Relaxed structures from a DFT study of these cases:
- Fe on Ga's site with added H near the interface of Si3N4 on the polar faces of GaN
- Fe on Ga's site near the interface of Si3N4 on the polar faces of GaN

They can include metastable forms and reference structures, such as a clean host or a free molecule. Learned potentials proposed many of the starting structures, and made any amorphous part.

A periodic cell (FeGa74H22N146Si50, charge +1, net moment 5 μB), relaxed in r2SCAN:
293
Lattice="11.4786 0 0 -0.4415 11.4701 0 -0.2932 -0.2245 23.9293" pbc="T T T"
H 7.263 10.331 0.025
N 10.159 1.233 0.45
N 0.03 6.63 0.55
N 9.183 4.404 0.684
N 6.99 1.971 0.792
N 3.838 2.716 0.839
N 0.763 3.567 0.835
N 6.13 4.984 0.761
N 2.164 8.861 0.833
N 10.537 9.637 0.796
N 4.302 11.095 0.781
N 1.685 0.429 0.861
N 3.06 5.775 0.857
N 8.308 7.356 0.93
N 5.261 8.08 0.878
N 7.421 10.414 1.019
Ga 8.734 2.502 1.239
Ga 0.402 1.685 1.349
Ga 1.788 7.027 1.348
Ga 10.136 7.839 1.349
Ga 9.235 10.977 1.32
Ga 6.524 0.281 1.438
Ga 3.378 0.905 1.447
Ga 5.689 3.176 1.4
Ga 10.948 4.871 1.409
Ga 7.843 5.557 1.448
Ga 4.753 6.263 1.403
Ga 0.839 10.181 1.39
Ga 2.583 4.086 1.458
Ga 6.993 8.618 1.533
Ga 3.92 9.341 1.48
N 0.354 1.747 3.328
N 8.789 2.508 3.262
N 10.964 4.826 3.33
N 1.698 7.087 3.336
N 10.104 7.85 3.331
N 9.22 10.935 3.321
N 6.525 0.203 3.393
N 3.476 0.952 3.4
N 5.652 3.261 3.364
N 2.569 4.003 3.404
N 7.87 5.544 3.369
N 4.814 6.318 3.377
N 6.992 8.614 3.441
N 3.912 9.367 3.401
N 0.807 10.122 3.387
Ga 1.684 0.468 3.962
Ga 10.09 1.256 3.97
Ga 7.008 2 3.953
Ga 3.901 2.737 4.022
Ga 0.804 3.511 3.991
Ga 9.207 4.269 3.973
Ga 6.097 5.028 4.01
Ga 3.028 5.804 3.974
Ga -0.039 6.587 3.986
Ga 8.327 7.328 3.983
Ga 5.225 8.082 4.047
Ga 2.135 8.851 3.997
Ga 10.526 9.646 3.975
Ga 7.433 10.425 3.978
Ga 4.339 11.16 4.05
N 1.696 0.482 5.939
N 10.093 1.255 5.935
N 7.006 1.988 5.93
N 0.814 3.503 5.95
N 9.213 4.282 5.929
N 3.024 5.803 5.943
N -0.041 6.551 5.931
N 8.308 7.331 5.923
N 2.155 8.857 5.947
N 7.42 10.412 5.932
N 3.903 2.747 5.975
N 6.107 5.029 5.954
N 5.228 8.093 5.985
N 4.333 11.16 5.997
N 10.526 9.643 6.053
Ga 10.075 7.761 6.503
Ga 0.908 10.176 6.544
Ga 9.136 10.985 6.532
Ga 6.542 0.217 6.602
Ga 3.454 0.979 6.624
Ga 0.381 1.735 6.626
Ga 8.753 2.51 6.588
Ga 5.67 3.245 6.591
Ga 2.579 4.024 6.599
Ga 10.984 4.768 6.589
Ga 7.867 5.541 6.56
Ga 4.783 6.298 6.597
Ga 1.721 7.078 6.591
Ga 6.996 8.625 6.573
Ga 3.91 9.368 6.616
Fe 10.524 9.63 8.415
N 8.758 2.503 8.54
N 5.665 3.237 8.542
N 10.998 4.776 8.54
N 7.868 5.558 8.496
N 4.788 6.291 8.545
N 1.718 7.094 8.533
N 10.082 7.789 8.466
N 7.001 8.634 8.518
N 9.162 10.953 8.521
N 6.541 0.196 8.564
N 3.442 0.972 8.58
N 0.386 1.718 8.6
N 2.577 4.021 8.558
N 3.894 9.356 8.555
N 0.867 10.157 8.551
Ga 9.205 4.306 9.13
Ga -0.039 6.58 9.138
Ga 8.313 7.342 9.12
Ga 5.236 8.082 9.144
Ga 10.084 1.236 9.209
Ga 6.991 1.983 9.192
Ga 3.899 2.756 9.221
Ga 0.838 3.509 9.248
Ga 6.122 5.014 9.162
Ga 3.017 5.801 9.203
Ga 2.14 8.855 9.242
Ga 7.433 10.4 9.208
Ga 4.314 11.144 9.183
Ga 1.708 0.446 9.295
H 10.705 10.106 10.67
N 8.364 7.4 11.03
N 10.059 1.242 11.147
N 9.204 4.356 11.052
N 6.149 4.997 11.11
N 3.006 5.815 11.148
N -0.056 6.659 11.053
N 5.257 8.054 11.078
N 4.28 11.101 11.118
N 6.996 1.972 11.158
N 3.901 2.771 11.173
N 0.83 3.534 11.242
N 2.146 8.855 11.199
N 7.443 10.411 11.176
N 1.721 0.427 11.273
N 10.576 9.817 11.646
Ga 6.472 0.171 11.726
Ga 8.774 2.584 11.701
Ga 10.966 4.881 11.659
Ga 7.878 5.637 11.721
Ga 4.802 6.259 11.713
Ga 10.101 7.907 11.746
Ga 7.008 8.598 11.713
Ga 5.672 3.23 11.784
Ga 1.681 7.065 11.828
Ga 3.948 9.288 11.761
Ga 3.497 0.983 11.867
Ga 0.353 1.717 11.863
Ga 2.607 4.063 11.934
Ga 9.071 11.07 12.005
Ga 1.02 10.139 12.144
H 3.735 1.12 13.445
H 0.21 1.511 13.397
N 6.11 0.017 13.559
N 8.95 2.954 13.555
N 10.805 5.203 13.588
N 8.088 5.778 13.634
N 5.019 6.105 13.606
N 10.003 7.812 13.639
N 6.994 8.282 13.597
N 1.407 7.143 13.747
N 2.955 4.282 13.804
N 4.074 8.681 13.751
N 5.582 3.14 13.87
N 9.027 0.004 13.972
H -0.006 4.534 14.007
N 1.618 9.828 14.011
H 6.554 3.392 14.091
Si 9.159 4.578 14.086
H 4.275 9.617 14.138
Si 8.408 7.42 14.161
Si 5.507 7.61 14.204
Si -0.21 6.838 14.279
Si 4.56 4.654 14.365
H 0.454 2.656 14.463
Si 2.407 8.328 14.506
H 9.328 10.978 14.527
Si 5.602 1.343 14.597
Si 6.954 11.188 14.644
Si 8.833 1.737 14.738
N 0.557 3.401 15.156
N 7.256 1.386 15.302
Si 2.181 3.907 15.274
Si 0.909 10.602 15.289
N 1.524 0.809 15.52
N 10.678 10.642 15.69
N 9.211 4.328 15.751
N 4.66 0.458 15.913
N 10.103 1.84 15.922
N 3.377 2.739 15.85
N 5.701 7.648 15.914
N 8.475 7.86 15.864
N 6.59 10.173 15.937
N -0.381 6.788 16.025
N 4.714 4.834 16.094
Si 10.623 3.463 16.183
N 2.814 8.035 16.187
Si -0.099 0.805 16.298
Si 3.026 1.179 16.29
H 9.039 5.11 16.369
N 1.957 5.256 16.403
Si 7.045 8.587 16.453
Si 9.81 7.582 16.909
Si 4.386 7.923 16.916
N 1.293 10.024 16.92
Si 5.272 10.862 16.934
Si 4.544 3.342 16.991
H 6.431 2.064 17.079
Si 3.452 5.394 17.21
Si 0.507 5.751 17.165
Si -0.362 10.195 17.316
N 4.253 9.573 17.542
N 11.08 4.208 17.623
Si 2.518 9.162 17.623
N 5.699 2.359 17.73
H 6.814 6.042 17.843
N 2.596 1.352 17.935
N -0.142 0.314 18.015
N 10.304 8.912 17.952
N 9.401 6.43 18.096
N 4.072 6.694 18.113
N 6.858 0.117 18.182
N 3.498 4 18.203
N 7.09 8.763 18.162
H 2.055 0.608 18.349
N 0.61 6.745 18.599
H 8.739 2.136 18.672
Si 7.93 5.986 18.801
Si 2.674 2.73 18.943
Si 7.376 10.356 18.891
N 9.645 2.201 19.13
Si 10.065 3.882 19.061
Si 5.917 1.27 19.161
N 8.358 4.42 19.341
Si 10.362 0.681 19.429
Si 10.57 6.507 19.381
N 2.115 8.843 19.351
N 8.982 10.667 19.514
Si 6.505 8.119 19.728
Si 10.113 9.291 19.657
Si 4.282 6.271 19.836
N 4.98 -0.072 19.959
N 1.299 3.023 19.971
Si 1.61 7.262 19.955
N 3.815 2.296 20.126
N 10.931 4.973 20.085
N 5.433 4.896 20.175
N 2.57 5.854 20.282
N 7.501 6.855 20.255
N 9.902 7.765 20.329
N 4.898 7.918 20.284
N 6.643 9.748 20.327
N 6.404 2.467 20.378
Si 7.118 4.032 20.44
N 2.145 0.314 20.513
Si 1.129 4.649 20.619
N -0.025 9.883 20.61
Si 1.721 10.059 20.595
Si 3.778 0.736 20.799
Si 4.899 3.362 20.76
Si 4.784 9.73 20.812
N 10.991 0.93 21.142
Si 1.132 1.592 21.058
H -0.384 10.699 21.123
Si 8.695 7.368 21.478
H 0.168 8.23 21.531
N 0.708 7.365 21.574
N 3.14 9.871 21.688
Si 7.263 10.089 21.924
N 8.365 0.281 22.151
N 7.364 4.299 22.178
N 0.776 4.827 22.329
N 8.208 8.741 22.334
N 4.516 3.636 22.417
N 9.547 6.023 22.37
N 5.534 10.143 22.415
H 7.56 0.827 22.482
N 4.079 0.937 22.477
Si 9.804 1.255 22.497
N 1.675 2.294 22.544
N 10.121 3.029 22.523
H 5.497 6.124 22.564
Si -0.163 6.235 22.65
Si 8.97 4.393 22.835
Si 5.787 4.724 22.938
Si 3.429 2.405 23.045
Si 0.381 3.349 23.042
Si 4.053 10.826 22.959
H 1.922 8.645 23.739
H 10.173 9.396 23.704
H 7.973 7.285 23.847
H 5 7.908 23.787

A periodic cell (FeGa74H22N146Si50, charge +1, net moment 5 μB), relaxed in r2SCAN:
293
Lattice="11.4786 0 0 -0.4415 11.4701 0 -0.2932 -0.2245 23.9293" pbc="T T T"
H 7.213 10.315 0.021
N 10.153 1.234 0.443
N 0.026 6.629 0.546
N 9.178 4.405 0.687
N 1.677 0.433 0.84
N 6.983 1.97 0.796
N 3.832 2.715 0.844
N 0.756 3.566 0.839
N 6.123 4.983 0.767
N 2.157 8.858 0.828
N 10.528 9.636 0.779
N 4.294 11.094 0.785
N 3.048 5.776 0.865
N 8.294 7.355 0.922
N 5.25 8.08 0.888
N 7.404 10.408 1.008
Ga 8.728 2.501 1.245
Ga 10.125 7.84 1.339
Ga 9.22 10.973 1.306
Ga 6.517 0.279 1.447
Ga 0.394 1.68 1.356
Ga 5.683 3.174 1.407
Ga 10.944 4.874 1.417
Ga 4.742 6.263 1.41
Ga 1.777 7.031 1.361
Ga 0.831 10.183 1.379
Ga 3.362 0.903 1.454
Ga 2.575 4.086 1.465
Ga 7.838 5.56 1.455
Ga 6.985 8.616 1.544
Ga 3.906 9.34 1.488
N 0.343 1.742 3.334
N 8.781 2.508 3.265
N 10.956 4.83 3.338
N 1.682 7.091 3.348
N 10.092 7.845 3.305
N 9.204 10.94 3.29
N 6.514 0.202 3.399
N 3.457 0.95 3.406
N 5.639 3.261 3.369
N 2.557 4.003 3.41
N 7.861 5.547 3.375
N 4.801 6.318 3.383
N 3.894 9.366 3.41
N 0.8 10.124 3.358
N 6.984 8.613 3.45
Ga 1.665 0.451 3.979
Ga 10.077 1.242 3.975
Ga 6.999 1.999 3.951
Ga 3.886 2.735 4.025
Ga 0.79 3.509 3.993
Ga 9.198 4.269 3.974
Ga 6.087 5.03 4.011
Ga 3.011 5.808 3.977
Ga -0.061 6.6 4.002
Ga 8.332 7.334 3.995
Ga 5.213 8.084 4.049
Ga 2.107 8.862 4.012
Ga 10.514 9.647 3.959
Ga 7.435 10.428 3.985
Ga 4.326 11.159 4.05
N 10.076 1.233 5.942
N 6.99 1.99 5.927
N 9.2 4.277 5.93
N 3.004 5.806 5.948
N 8.315 7.34 5.937
N 10.503 9.645 5.927
N 7.421 10.414 5.938
N 1.666 0.456 5.961
N 3.883 2.742 5.981
N 0.793 3.507 5.955
N 6.096 5.032 5.956
N -0.074 6.576 5.952
N 5.205 8.096 5.989
N 2.112 8.875 5.968
N 4.318 11.161 5.999
Ga 7.864 5.551 6.55
Ga 6.536 0.213 6.583
Ga 3.424 0.966 6.616
Ga 0.36 1.731 6.615
Ga 8.745 2.497 6.576
Ga 5.656 3.245 6.582
Ga 2.559 4.025 6.594
Ga 10.965 4.786 6.583
Ga 4.767 6.297 6.589
Ga 1.698 7.087 6.587
Ga 10.078 7.857 6.553
Ga 6.985 8.625 6.555
Ga 3.876 9.372 6.606
Ga 0.789 10.148 6.597
Ga 9.179 10.924 6.561
N 8.74 2.507 8.535
N 5.647 3.238 8.538
N 10.983 4.786 8.543
N 7.857 5.559 8.491
N 4.771 6.285 8.542
N 1.707 7.098 8.541
N 10.076 7.855 8.498
N 6.979 8.628 8.505
N 9.146 10.941 8.516
N 6.511 0.206 8.551
N 3.414 0.968 8.586
N 0.369 1.722 8.604
N 2.558 4.024 8.56
N 3.874 9.358 8.557
N 0.785 10.138 8.589
Ga 9.192 4.308 9.119
Ga 6.112 5.015 9.149
Ga -0.062 6.596 9.123
Ga 8.305 7.343 9.101
Ga 5.223 8.075 9.117
Fe 10.451 9.653 9.143
Ga 10.06 1.233 9.182
Ga 6.975 1.985 9.177
Ga 3.881 2.76 9.2
Ga 0.82 3.51 9.24
Ga 3 5.803 9.198
Ga 2.116 8.867 9.22
Ga 7.395 10.403 9.166
Ga 4.294 11.146 9.169
Ga 1.676 0.429 9.267
N 9.199 4.358 11.047
N 8.345 7.375 11.02
N 10.04 1.252 11.13
N 6.142 4.988 11.106
N -0.048 6.652 11.051
N 5.273 8.019 11.058
N 7.342 10.406 11.138
N 4.242 11.101 11.119
N 6.982 1.972 11.152
N 3.893 2.788 11.161
N 0.821 3.519 11.249
N 2.999 5.814 11.15
N 2.19 8.842 11.205
N 10.259 9.742 11.18
N 1.697 0.415 11.286
H -0.325 10.218 11.292
Ga 6.432 0.184 11.722
Ga 8.76 2.591 11.691
Ga 10.962 4.876 11.652
Ga 7.869 5.63 11.717
Ga 4.798 6.241 11.71
Ga 10.084 7.873 11.719
Ga 7.011 8.583 11.695
Ga 4.025 9.257 11.741
Ga 5.67 3.233 11.776
Ga 1.679 7.059 11.834
Ga 3.508 1.036 11.856
Ga 0.313 1.719 11.876
Ga 2.594 4.068 11.936
Ga 8.98 11.063 11.871
Ga 1.466 10.242 12.246
H 3.632 1.096 13.434
H 0.192 1.494 13.407
N 8.956 2.96 13.545
N 6.095 0.03 13.562
N 10.814 5.213 13.585
N 8.107 5.793 13.63
N 5.036 6.096 13.604
N 10.025 7.841 13.616
N 7.007 8.29 13.587
N 2.96 4.286 13.804
N 1.421 7.156 13.753
N 4.105 8.663 13.751
N 9.021 -0.005 13.918
N 5.586 3.133 13.876
H 0.004 4.546 14.005
H 6.561 3.391 14.08
Si 9.168 4.583 14.083
Si 8.428 7.436 14.15
H 4.305 9.599 14.138
N 1.71 9.835 14.067
Si 5.536 7.596 14.205
Si -0.201 6.849 14.275
Si 4.566 4.651 14.369
H 9.328 10.96 14.444
H 0.466 2.659 14.458
Si 2.457 8.291 14.529
Si 5.638 1.355 14.623
Si 6.96 11.177 14.624
Si 8.854 1.726 14.711
N 0.566 3.403 15.15
N 7.286 1.378 15.296
Si 2.187 3.91 15.277
Si 0.938 10.604 15.321
N 1.543 0.809 15.52
N 9.219 4.325 15.747
N 10.707 10.63 15.686
N 3.388 2.745 15.85
N 4.678 0.469 15.92
N 10.118 1.831 15.898
N 5.724 7.643 15.914
N 8.494 7.875 15.853
N 6.599 10.175 15.929
N -0.374 6.794 16.019
N 4.72 4.841 16.095
Si 10.63 3.458 16.177
N 2.839 8.017 16.2
Si -0.09 0.798 16.292
Si 3.043 1.188 16.295
H 9.052 5.106 16.368
N 1.963 5.258 16.402
Si 7.062 8.592 16.451
Si 9.819 7.585 16.908
Si 4.415 7.917 16.927
N 1.312 10.013 16.933
Si 5.289 10.866 16.937
Si 4.553 3.35 16.995
H 6.452 2.082 17.093
Si 3.456 5.399 17.215
Si 0.51 5.75 17.164
Si -0.35 10.191 17.322
N 4.27 9.571 17.539
N 11.085 4.206 17.616
Si 2.539 9.153 17.639
N 5.71 2.37 17.734
H 6.824 6.04 17.838
N 2.604 1.356 17.934
N -0.136 0.313 18.009
N 10.311 8.911 17.953
N 9.408 6.429 18.09
N 4.089 6.692 18.12
N 6.864 0.122 18.183
N 3.502 4.003 18.203
N 7.099 8.768 18.16
H 2.074 0.607 18.354
N 0.617 6.747 18.596
H 8.737 2.136 18.682
Si 7.936 5.985 18.799
Si 2.682 2.732 18.946
Si 7.382 10.36 18.894
N 9.653 2.201 19.117
Si 10.069 3.881 19.058
Si 5.917 1.274 19.167
N 8.363 4.42 19.342
Si 10.37 0.682 19.429
Si 10.576 6.507 19.38
N 2.126 8.838 19.357
N 8.989 10.669 19.51
Si 6.513 8.122 19.73
Si 10.116 9.29 19.66
Si 4.291 6.269 19.846
N 4.983 -0.074 19.958
N 1.308 3.022 19.972
Si 1.615 7.259 19.96
N 3.832 2.292 20.118
N 10.939 4.971 20.079
N 5.438 4.894 20.177
N 2.576 5.853 20.282
N 7.507 6.854 20.25
N 9.907 7.763 20.325
N 4.906 7.919 20.286
N 6.648 9.751 20.326
N 6.413 2.467 20.383
Si 7.123 4.035 20.445
N 2.15 0.314 20.511
Si 1.133 4.646 20.623
N -0.019 9.884 20.606
Si 1.727 10.059 20.599
Si 3.783 0.734 20.802
Si 4.906 3.36 20.768
Si 4.789 9.731 20.817
N 10.995 0.932 21.14
Si 1.136 1.592 21.061
H -0.378 10.7 21.119
Si 8.7 7.365 21.478
H 0.171 8.227 21.53
N 0.711 7.362 21.571
N 3.144 9.873 21.689
Si 7.267 10.091 21.927
N 8.366 0.283 22.145
N 7.364 4.303 22.181
N 0.778 4.825 22.329
N 8.212 8.742 22.325
N 4.515 3.635 22.42
N 9.55 6.02 22.365
N 5.536 10.146 22.414
H 7.563 0.826 22.485
N 4.082 0.939 22.478
Si 9.803 1.257 22.503
N 1.677 2.296 22.543
N 10.121 3.031 22.521
H 5.494 6.122 22.567
Si -0.161 6.232 22.655
Si 8.969 4.393 22.841
Si 5.785 4.724 22.947
Si 0.38 3.348 23.046
Si 4.054 10.827 22.967
Si 3.427 2.404 23.052
H 1.923 8.631 23.735
H 10.162 9.395 23.687
H 7.947 7.283 23.84
H 4.99 7.908 23.797

A periodic cell (FeGa74H22N146Si50, charge +2, net moment 4 μB), relaxed in r2SCAN:
293
Lattice="11.4786 0 0 -0.4415 11.4701 0 -0.2932 -0.2245 23.9293" pbc="T T T"
H 7.256 10.333 0.024
N 10.157 1.234 0.447
N 0.027 6.631 0.548
N 9.181 4.403 0.682
N 6.987 1.972 0.787
N 3.836 2.717 0.836
N 0.76 3.567 0.834
N 6.128 4.984 0.76
N 2.163 8.863 0.829
N 10.535 9.637 0.794
N 4.3 11.097 0.779
N 1.683 0.431 0.858
N 3.051 5.775 0.92
N 8.303 7.355 0.928
N 5.258 8.082 0.872
N 7.418 10.415 1.016
Ga 8.731 2.501 1.241
Ga 10.128 7.843 1.35
Ga 9.231 10.977 1.319
Ga 6.522 0.283 1.439
Ga 3.376 0.902 1.448
Ga 0.395 1.681 1.35
Ga 5.689 3.174 1.403
Ga 10.943 4.869 1.412
Ga 7.845 5.557 1.449
Ga 4.777 6.271 1.406
Ga 1.761 7.048 1.36
Ga 0.834 10.184 1.39
Ga 2.569 4.055 1.47
Ga 6.993 8.621 1.533
Ga 3.918 9.345 1.479
N 0.352 1.746 3.327
N 8.787 2.507 3.261
N 10.961 4.825 3.33
N 1.697 7.084 3.335
N 10.101 7.849 3.329
N 9.217 10.934 3.319
N 6.522 0.203 3.393
N 3.473 0.951 3.398
N 5.649 3.26 3.364
N 2.567 4.003 3.405
N 7.867 5.543 3.368
N 4.807 6.316 3.371
N 6.989 8.612 3.439
N 3.909 9.367 3.399
N 0.805 10.121 3.384
Ga 1.682 0.467 3.964
Ga 10.087 1.254 3.97
Ga 7.007 1.998 3.956
Ga 3.902 2.733 4.026
Ga 0.798 3.508 3.995
Ga 9.203 4.267 3.975
Ga 6.096 5.025 4.012
Ga 3.025 5.803 3.983
Ga -0.045 6.584 3.988
Ga 8.324 7.328 3.984
Ga 5.223 8.084 4.047
Ga 2.134 8.854 3.999
Ga 10.523 9.645 3.976
Ga 7.431 10.425 3.979
Ga 4.338 11.16 4.051
N 1.695 0.48 5.939
N 10.092 1.253 5.934
N 7.003 1.986 5.931
N 9.212 4.28 5.929
N 3.022 5.801 5.945
N -0.042 6.549 5.931
N 8.306 7.328 5.923
N 2.153 8.854 5.946
N 7.418 10.409 5.931
N 3.9 2.745 5.976
N 0.813 3.501 5.951
N 6.103 5.028 5.953
N 5.226 8.089 5.983
N 4.331 11.157 5.997
N 10.525 9.64 6.053
Ga 10.073 7.759 6.503
Ga 0.907 10.174 6.544
Ga 9.135 10.983 6.531
Ga 6.54 0.214 6.601
Ga 3.452 0.976 6.625
Ga 0.379 1.732 6.626
Ga 8.752 2.507 6.588
Ga 5.669 3.243 6.592
Ga 2.577 4.021 6.602
Ga 10.982 4.766 6.589
Ga 7.866 5.539 6.559
Ga 4.782 6.296 6.6
Ga 1.719 7.077 6.593
Ga 6.995 8.622 6.572
Ga 3.909 9.366 6.615
Fe 10.523 9.627 8.412
N 8.758 2.5 8.541
N 5.663 3.234 8.544
N 10.997 4.773 8.541
N 7.866 5.555 8.496
N 4.786 6.288 8.549
N 1.718 7.09 8.536
N 10.081 7.786 8.466
N 6.999 8.63 8.517
N 9.162 10.95 8.52
N 6.54 0.193 8.564
N 3.441 0.968 8.581
N 0.386 1.715 8.601
N 2.576 4.018 8.562
N 3.893 9.352 8.555
N 0.866 10.154 8.552
Ga 9.203 4.303 9.128
Ga -0.041 6.577 9.137
Ga 8.312 7.339 9.118
Ga 5.235 8.08 9.143
Ga 10.083 1.233 9.208
Ga 6.992 1.979 9.189
Ga 3.898 2.751 9.218
Ga 0.835 3.505 9.246
Ga 6.122 5.012 9.16
Ga 3.015 5.797 9.203
Ga 2.139 8.852 9.24
Ga 7.433 10.397 9.204
Ga 4.313 11.141 9.18
Ga 1.706 0.443 9.295
H 10.704 10.097 10.665
N 8.363 7.396 11.029
N 10.061 1.24 11.147
N 9.203 4.352 11.052
N 6.148 4.994 11.114
N -0.057 6.655 11.053
N 5.257 8.049 11.079
N 4.281 11.096 11.117
N 6.997 1.968 11.158
N 3.902 2.765 11.178
N 0.83 3.531 11.246
N 3.006 5.807 11.157
N 2.146 8.849 11.199
N 7.445 10.406 11.173
N 1.722 0.424 11.277
N 10.577 9.812 11.642
Ga 6.475 0.164 11.718
Ga 8.775 2.58 11.699
Ga 10.963 4.879 11.656
Ga 7.88 5.635 11.718
Ga 4.804 6.256 11.709
Ga 10.099 7.905 11.743
Ga 7.008 8.595 11.71
Ga 5.677 3.226 11.774
Ga 1.678 7.063 11.824
Ga 3.947 9.283 11.756
Ga 3.499 0.973 11.865
Ga 0.352 1.713 11.864
Ga 2.608 4.052 11.916
Ga 9.074 11.065 11.998
Ga 1.017 10.134 12.138
H 3.747 1.117 13.446
H 0.211 1.524 13.401
N 6.122 0.006 13.554
N 8.945 2.953 13.555
N 10.797 5.202 13.587
N 8.079 5.777 13.635
N 5.01 6.103 13.61
N 10.002 7.808 13.638
N 6.991 8.281 13.596
N 2.975 4.262 13.824
N 1.414 7.122 13.751
N 4.071 8.676 13.751
N 5.59 3.134 13.882
N 9.037 -0.001 13.968
H -0.017 4.531 14.002
N 1.61 9.813 14.01
H 6.567 3.38 14.088
Si 9.152 4.576 14.086
H 4.271 9.613 14.135
Si 8.406 7.419 14.161
Si 5.505 7.614 14.205
Si -0.215 6.833 14.279
Si 4.596 4.648 14.38
H 0.457 2.669 14.465
Si 2.408 8.321 14.508
H 9.339 10.974 14.522
Si 5.624 1.332 14.585
Si 6.966 11.176 14.639
Si 8.84 1.73 14.733
N 0.551 3.414 15.16
N 7.265 1.376 15.3
Si 2.158 3.935 15.301
Si 0.908 10.597 15.286
N 1.529 0.809 15.51
N 10.68 10.646 15.69
N 9.204 4.331 15.754
N 4.663 0.478 15.902
N 10.106 1.843 15.92
N 3.348 2.77 15.873
N 5.701 7.647 15.914
N 8.475 7.86 15.864
N 6.59 10.171 15.936
N -0.381 6.791 16.026
N 4.731 4.837 16.104
Si 10.614 3.468 16.189
N 2.815 8.034 16.189
Si -0.098 0.807 16.295
Si 3.03 1.179 16.274
H 9.03 5.116 16.368
N 1.96 5.275 16.413
Si 7.046 8.585 16.455
Si 9.809 7.586 16.91
Si 4.389 7.932 16.917
N 1.295 10.028 16.917
Si 5.278 10.871 16.931
Si 4.564 3.353 17.003
H 6.441 2.066 17.078
Si 3.459 5.407 17.217
Si 0.5 5.761 17.171
Si -0.361 10.198 17.317
N 4.252 9.585 17.533
N 11.082 4.215 17.626
Si 2.518 9.166 17.622
N 5.706 2.359 17.729
H 6.819 6.041 17.843
N 2.603 1.358 17.922
N -0.134 0.32 18.015
N 10.306 8.915 17.953
N 9.405 6.434 18.1
N 4.081 6.702 18.116
N 6.861 0.12 18.18
N 3.501 4.002 18.199
N 7.09 8.765 18.163
H 2.014 0.63 18.304
N 0.61 6.75 18.605
H 8.742 2.141 18.673
Si 7.933 5.989 18.803
Si 2.675 2.728 18.944
Si 7.378 10.359 18.89
N 9.65 2.205 19.127
Si 10.068 3.885 19.065
Si 5.921 1.268 19.166
N 8.364 4.424 19.345
N 2.118 8.846 19.349
Si 10.366 0.684 19.428
Si 10.57 6.514 19.387
N 8.985 10.672 19.51
Si 6.509 8.124 19.731
Si 10.114 9.296 19.657
Si 4.288 6.28 19.841
N 4.984 -0.071 19.958
N 1.305 3.027 19.97
Si 1.613 7.268 19.956
N 3.824 2.296 20.117
N 10.94 4.977 20.089
N 5.433 4.898 20.169
N 2.575 5.857 20.28
N 7.503 6.857 20.257
N 9.902 7.771 20.333
N 4.902 7.923 20.287
N 6.647 9.753 20.327
N 6.407 2.47 20.378
Si 7.123 4.033 20.441
N 2.147 0.32 20.501
Si 1.139 4.654 20.621
N -0.021 9.886 20.609
Si 1.723 10.064 20.59
Si 3.78 0.737 20.796
Si 4.902 3.364 20.761
Si 4.787 9.733 20.813
N 10.993 0.933 21.141
Si 1.133 1.593 21.056
H -0.382 10.698 21.126
Si 8.695 7.372 21.482
H 0.175 8.237 21.534
N 0.71 7.368 21.574
N 3.14 9.878 21.684
Si 7.264 10.093 21.926
N 8.365 0.285 22.149
N 7.365 4.301 22.178
N 0.787 4.832 22.335
N 8.207 8.744 22.337
N 4.511 3.642 22.416
N 9.55 6.023 22.368
N 5.534 10.146 22.414
H 7.562 0.829 22.487
N 4.081 0.941 22.472
Si 9.804 1.256 22.498
N 1.676 2.296 22.541
N 10.125 3.033 22.521
H 5.494 6.123 22.563
Si -0.164 6.238 22.65
Si 8.97 4.394 22.836
Si 5.789 4.724 22.937
Si 3.428 2.404 23.043
Si 0.38 3.348 23.04
Si 4.054 10.829 22.959
H 1.918 8.649 23.736
H 10.169 9.397 23.701
H 7.967 7.286 23.845
H 5.002 7.914 23.781
